Calculated properties

## TlHgUCl₆ in #163
r2SCAN+rVV10 results
electron density of states mass: 17 m_e
effective density of conduction states at 300 K: 1.8e+21 per cm³
distance to the next conduction band of its spin: 0.00 eV
hole mass: 4.4 m_e
hole density of states mass: 4.1 m_e
effective density of valence states at 300 K: 2.1e+20 per cm³

## AgAuS in #11
r2SCAN+rVV10 results
electron density of states mass: 0.20 m_e
effective density of conduction states at 300 K: 2.2e+18 per cm³
distance to the next conduction band: 1.29 eV
hole mass: 0.30 m_e
hole density of states mass: 0.58 m_e
effective density of valence states at 300 K: 1.1e+19 per cm³